{"formula": "tetragonal Co2NbB2", "sg": "I4/mmm", "xc": "r2SCAN", "DOS(EF) [per eV per atom]": 0.54}
{"formula": "Sr2ZnReO6", "sg": "I4/m", "xc": "r2SCAN", "DOS(EF) [per eV per atom]": 0.25}
{"formula": "Cu3SnBr2F6", "sg": "C2/m", "xc": "r2SCAN+U", "DOS(EF) [per eV per atom]": 0.18}
{"formula": "hexagonal Ga4Cu6La", "sg": "P-6m2", "xc": "r2SCAN", "DOS(EF) [per eV per atom]": 0.35}
{"formula": "ScCuAu4Al2", "sg": "R-3m", "xc": "r2SCAN", "DOS(EF) [per eV per atom]": 0.37}
{"formula": "tetragonal Pd7MgSb2", "sg": "I4/mmm", "xc": "r2SCAN", "DOS(EF) [per eV per atom]": 0.29}
{"formula": "La6As2TeS3", "sg": "C2/m", "xc": "r2SCAN+rVV10", "DOS(EF) [per eV per atom]": 0.41}
{"formula": "monoclinic RhCd2Li3O6", "sg": "C2/m", "xc": "r2SCAN", "DOS(EF) [per eV per atom]": 0.21}
{"formula": "tetragonal Al4ZnCu3Ca2", "sg": "P-4m2", "xc": "r2SCAN", "DOS(EF) [per eV per atom]": 0.41}
{"formula": "LaRuSi3", "sg": "I4mm", "xc": "r2SCAN", "DOS(EF) [per eV per atom]": 0.37}
{"formula": "Mg4Rh", "sg": "I4/m", "xc": "r2SCAN", "DOS(EF) [per eV per atom]": 0.32}
{"formula": "Ba11Bi10", "sg": "I4/mmm", "xc": "r2SCAN+rVV10", "DOS(EF) [per eV per atom]": 0.20}